First-principles data

hexagonal Cu<sub>4</sub>S<sub>3</sub> (space group P6<sub>3</sub>/m, no. 176) | DFT (r2SCAN) | bulk modulus B<sub>0</sub>: 65 GPa
cubic ZrCu<sub>4</sub>Zn (space group F-43m, no. 216) | DFT (r2SCAN) | bulk modulus B<sub>0</sub>: 148 GPa
trigonal TaFeIr<sub>2</sub>Al<sub>2</sub> (space group P-3m1, no. 164) | DFT (r2SCAN) | bulk modulus B<sub>0</sub>: 226 GPa
rhombohedral Sr<sub>3</sub>Po<sub>2</sub>Br<sub>2</sub> (space group R-3m, no. 166) | r2SCAN+rVV10 | bulk modulus B<sub>0</sub>: 20 GPa
rhombohedral Li<sub>3</sub>Cd<sub>20</sub>VSe<sub>24</sub> (space group R3, no. 146) | r2SCAN+rVV10 | bulk modulus B<sub>0</sub>: 44 GPa
hexagonal ScPd<sub>2</sub> (space group P6<sub>2</sub>22, no. 180) | r2SCAN+rVV10 | bulk modulus B<sub>0</sub>: 148 GPa
tetragonal Ba<sub>3</sub>TiO<sub>5</sub> (space group P4/mmm, no. 123) | DFT (r2SCAN) | bulk modulus B<sub>0</sub>: 104 GPa
monoclinic Ni<sub>3</sub>InSnS<sub>2</sub> (space group P2/m, no. 10) | DFT (r2SCAN) | bulk modulus B<sub>0</sub>: 84 GPa
Ho2LuRu2Si3 (space group Cmcm) | DFT (r2SCAN) | bulk modulus B<sub>0</sub>: 120 GPa
rhombohedral Cu<sub>3</sub>Sc<sub>2</sub>AlO<sub>6</sub> (space group R-3c, no. 167) | DFT (r2SCAN) | bulk modulus B<sub>0</sub>: 159 GPa
orthorhombic La<sub>2</sub>Ni<sub>2</sub>Se (space group Cmmm, no. 65) | DFT (r2SCAN) | bulk modulus B<sub>0</sub>: 62 GPa
YAlBr6 (space group P-1) | DFT (r2SCAN) | bulk modulus B<sub>0</sub>: 4 GPa
GdAsO4 (space group I41/a) | DFT (r2SCAN) | bulk modulus B<sub>0</sub>: 155 GPa
orthorhombic Cu<sub>3</sub>PSe<sub>2</sub>S<sub>2</sub> (space group Pmn2<sub>1</sub>, no. 31) | DFT (r2SCAN) | bulk modulus B<sub>0</sub>: 79 GPa
Sc2WO6 (space group P321) | DFT (r2SCAN) | bulk modulus B<sub>0</sub>: 172 GPa
trigonal K<sub>2</sub>Ca<sub>5</sub>S<sub>2</sub> (space group P-3m1, no. 164) | r2SCAN+rVV10 | bulk modulus B<sub>0</sub>: 18 GPa